Computed values

When Pca21-phase ZrO2 with Ta on 12.5% and vacancies on 3.12% of the cation sites, the vacancies compensating the dopant charge (stress-free, one quasi-random Zr27Ta4O64 cell, uniform polarization reversal with oxygen crossing the cation planes, through Pbcm) is calculated with r2SCAN+rVV10 (remark: this method missed its lab check; real films switch at far lower fields), the theoretical intrinsic coercivity from the steepest slope of the polarization-reversal path, forward is 14.9 MV/cm and the Ec,int from the path's maximum slope, backward direction is 15.7 MV/cm.
When tetraisopropoxohafnium adsorbed on a-Ta2O5 with a surface OH coverage of 4.7 per nm² (1.27 nm² cell, gas at 10 Pa) is calculated with transition-state theory on HSE06-D3(BJ)//r2SCAN+rVV10 (remark: not checked against measurements; one patch of a glass that a learned potential made; the adsorbed molecule has a nearly broken bond; the slab has a lower form), the log10 θ_mol,eq (fractional, non-reactive) at 250 °C is 0.0.